formula  space group  case  method  remark  result
NbTaC2  R3m  (11-20) surface, 6.2 Å slab  HSE12s+SOC  -  density of states within about 0.2 eV of the Fermi energy 0.302 states/eV per atom
SnZnY2  P21/m  (010) surface, 4.2 Å slab  DFT-PBEsol  -  density of states within about 0.2 eV of the Fermi energy 1.345 states/eV per atom
Al2NiNb  I-4m2  -  MS1  -  density of states within about 0.2 eV of the Fermi energy 0.833 states/eV per atom; average Fermi velocity 3.052 10⁵ m/s
ZrHfN2  C2/m  (010) surface, 6.3 Å slab  DFT-PBEsol  -  density of states within about 0.2 eV of the Fermi energy 0.636 states/eV per atom
Ir4Mn  I4/m  (001) surface, 3.8 Å slab  DFT-r2SCAN  not the ground state; doubtful  density of states within about 0.2 eV of the Fermi energy 1.224 states/eV per atom; spin polarization near the Fermi level 11.99 %
Au3Hf2  P4/nmm  (101) surface, 10.2 Å slab  DFT-PBEsol  -  density of states within about 0.2 eV of the Fermi energy 0.643 states/eV per atom
Al2AgCo  I-4m2  (100) surface, 11.0 Å slab  r2SCAN+rVV10  -  density of states within about 0.2 eV of the Fermi energy 0.356 states/eV per atom
TiSbSe4  C2/m  nanosheet, 1 monolayer  HSE06+D3(BJ)  -  density of states within about 0.2 eV of the Fermi energy 0.305 states/eV per atom